## CoSi2 (Fm-3m), V on Co's site
PBEsol results
remark: not checked against measurements
ΔEf relative to the most stable V site (Co-rich limit set by E_f = 0 for a native defect): 2.78 eV
ΔEf relative to the most stable V site (Si-rich limit set by E_f = 0 for a native defect): 1.92 eV
defect formation energy relative to the lowest-energy V site, with chemical potentials halfway between their extremes: 2.35 eV